Computed values

transition-state theory on r2SCAN+rVV10 run on bare W(110), pentakis(dimethylamido)tantalum adsorbed on a full inhibitor layer of aniline (bound by aniline → C6H6N* + ½ H2; 2.7 per nm²), 1.48 nm² cell, gas at 10 Pa (remark: not checked against measurements; with estimated vibrations) finished: log10(θ) at adsorption-desorption equilibrium for the intact molecule, 250 °C, reactions ignored = -6.8